Computed values

A substitutional Be dopant (BeC) in C (space group #227) (charge -1, spin 1/2, about C3v symmetry, nucleus: C with 4 C at 1.53 to 1.55 Å, 2.41 Å from the atom with the most spin, mean of 3 alike) was studied in DFT-HSE06, where its principal ¹³C hyperfine coupling constant of smallest magnitude equals 18.9 MHz, its intermediate-magnitude principal value of the ¹³C hyperfine tensor equals 19.1 MHz, its principal ¹³C hyperfine coupling constant of largest magnitude equals 34.7 MHz and its core-polarization correction to the ¹³C Fermi-contact hyperfine coupling equals -5.26 MHz.
The B–Be complex (BSi–BeSi) in 4H-SiC (4H polytype, charge 0, spin 1/2, on the hexagonal site of Si and the hexagonal site of Si, about C1 symmetry, nucleus: C with 1 Be at 1.82 Å and 3 Si at 1.86 to 1.87 Å, with the most spin) was studied in DFT-HSE06 (remark: the cell is far too small for this state), where its principal ¹³C hyperfine coupling constant of smallest magnitude equals -0.40 MHz, its intermediate-magnitude principal value of the ¹³C hyperfine tensor equals -0.65 MHz, its principal ¹³C hyperfine coupling constant of largest magnitude equals 29.7 MHz and its core-polarization correction to the ¹³C Fermi-contact hyperfine coupling equals -11.8 MHz.